Computed values

Li2CdSiSe3Te (Cm); PBEsol+U; cell volume per atom 25 A^3/atom
Y2GaAl4Si (Amm2), +1.5% biaxial strain in the (001) plane, other dimensions held; PET-OMat-S (machine-learned potential); elastic strain energy 4.173 meV per atom; average in-plane stress (tensile positive) 2.281 GPa
Ba6AlBiSb (P-6); vdW-DF; DOS near E_F (about ±0.2 eV) 0.939 states/eV per atom
silica (P1), +2% uniaxial strain along [100], other dimensions held; HSE06+BSE; E_b^exc of the direct-exciton ground state 1.650 eV; BSE refractive index at 589 nm 1.491; vs lab value: unstrained SiO2 (quartz, P3121): refractive index 1.55 (visible range); unstrained SiO2 (α-quartz, P3121): exciton binding energy 0.6 eV (single crystal, approximate, absorption edge minus first exciton peak)
ZrNi2Cu (I4/mmm), on the lattice of ZrPd2Cu; DFT-PBEsol; computed bandgap energy 0.0 eV
Zr3As (I-4), on the lattice of Zr3Sb; DFT-r2SCAN; average distance from each atom to its closest neighbor 2.867 angstrom; mean As-site bond distance (CN = 9) 2.958 angstrom
LaTlS2 (R-3m); MACE-MPA-0 (machine-learned potential) (remark: without LO-TO splitting); highest phonon wavenumber at q = 0 (without LO–TO splitting) 235 1/cm
Zr2PtIr3Si4 (P-4m2), on the lattice of Zr2PtNi3Si4; DFT-r2SCAN; elastic tensor component C33 483.5 GPa; elastic tensor component C44 82.54 GPa; Hill-averaged Poisson ratio 0.388; isotropic aggregate V_P 6.077 km/s; isotropic aggregate V_S 2.596 km/s; Θ_D (elastic) 361.5 K